Simulation summary

Formula; Case; Functional; Remark; Distance from S to Si (the nearest Si) [Å]; Stretching force constant between S and Si (the nearest Si) [eV/Å²]; Distance from S to Si (the 2nd nearest Si) [Å]; Stretching force constant between S and Si (the 2nd nearest Si) [eV/Å²]; Distance from S to Si (the 3rd nearest Si) [Å]; Stretching force constant between S and Si (the 3rd nearest Si) [eV/Å²]
beta-Si₃N₄; S on the N site, 2c (on the threefold axis) N site, charge -1; HSE06 hybrid DFT; its small supercell probably lowers the symmetry; 2.04; 17.0; 2.05; 16.0; 3.08; 0.8